Q: What does PBEsol on HSE06 geometries give for a carbon-on-nitrogen substitution next to a scandium-on-aluminum substitution in wurtzite AlN (charge 0, spin 1/2, about C3v symmetry, nucleus: Al with 4 N at 1.90 to 1.91 Å, 2.84 Å from the atom with the most spin)?
A: The aluminum-27 nuclear quadrupole coupling eQV_zz/h is 2.71 MHz and the Voronoi spin population of the atom is 0.003 electrons.

Q: What does PBEsol on HSE06 geometries give for C on O's site next to La on Al's site in alpha-Al2O3 in R-3c (charge -1, spin 1/2, about C1 symmetry, nucleus: Al with 5 O at 1.89 to 2.04 Å and 1 C at 1.96 Å, 1.96 Å from the atom with the most spin)?
A: The aluminum-27 nuclear quadrupole coupling eQV_zz/h is -13.2 MHz and the Voronoi spin population of the atom is 0.006 electrons.

Task: estimate the HSE result for an aluminum-on-hafnium substitution next to a tantalum-on-hafnium substitution in polar orthorhombic HfO2 in No. 29 (charge -1, spin 1/2, about C1 symmetry, nucleus: Al with 6 O at 1.89 to 2.10 Å, part of the defect, 3.73 Å from the atom with the most spin) (remark: the electron may be partly the host's own; the sign means little, as η is near 1).
Answer: aluminum-27 nuclear quadrupole coupling eQV_zz/h 2.24 MHz and η 0.93